DFT results

Task: estimate the r²SCAN+rVV10 result for a supported Bi cluster (5 atoms) on clean TiO2(110) in the rutile structure (most stable three-dimensional or standing geometry) (remark: depends on the slab's thickness).
Answer: minimum Bi-Bi interatomic distance in the cluster 2.95 angstrom, distance to the nearest surface O atom 2.69 angstrom, cluster charge by Bader (QTAIM) partitioning 0.96 e, sum of the Hirshfeld spin moments of the cluster atoms 0.0 μB and adhesion energy of the cluster to the support, without cluster relaxation energy (positive = attractive) 2.51 eV